r2SCAN-D4/SMD//B3LYP-D4 with no outer waters predicts that the reaction of [Cd(C$_2$H$_7$NO)(H$_2$O)$_4$]²⁺ with C$_2$H$_7$NO in water to give [Cd(C$_2$H$_7$NO)$_2$(H$_2$O)$_2$]²⁺ and 2 H$_2$O (ligand, in any protonation state: ethanolamine) (remark: the same calculation in ωB97M-V/SMD missed its lab check; the method's mean absolute error on like measurements is 10.1 log units) has a binding constant expressed as log10 K at 25 °C of 5.4.